At the PBEsol on r2SCAN+rVV10 geometries level, an unsupported 6-cation-layer HfO₂ (101) slab cleaved from the tetragonal P42/nmc phase (Miller indices based on a 3.6 × 3.6 × 5.2 Å unit cell, unpassivated, 2 Al_Hf + 1 V_O per 45 Å² cell, Al in the surface cation layer) (remark: the same calculation in r2SCAN+rVV10 missed its lab check; the doped film is only metastable; the doped film is only metastable with the dopants in the middle) shows a ΔE_seg vs. mid-slab site (< 0 if segregation is favored) of -0.568 eV per Al.

At the PBEsol on r2SCAN geometries level, a struck O lattice atom in Si₂N₂O (sinoite structure, c < b < a, PKA bonded to 2 Si, 200-atom supercell, 0 K, recoil away from a neighbor about 3° off their bond axis, 29° from the direction to a bonded neighbor, 99° from the c axis, impact parameter 0.5 Å with the N atom 2.7 Å ahead, single trajectory, PKA energy 20.6 eV) (remark: not checked against measurements) shows a highest potential energy of any trajectory frame, referenced to the ideal crystal of 15.17 eV.

At the HSE06 on r2SCAN+rVV10 geometries level, polar orthorhombic (Pca21) HfO2 ((101) film at +2% biaxial strain, lowest unconstrained path found for polarization reversal in 32 formula units) (remark: not checked against measurements) shows a ferroelectric switching energy barrier of 57.0 meV per formula unit.

According to RPBE-D3//r2SCAN+rVV10, Hf(NEtMe)4 adsorbed on bare α-quartz SiO2(0001), closed by siloxane bridges (not dissociated, surface concentration 0.70E14 cm-2) (remark: not checked against measurements) has an energy of adsorption, negative when adsorption is favorable of -0.80 eV.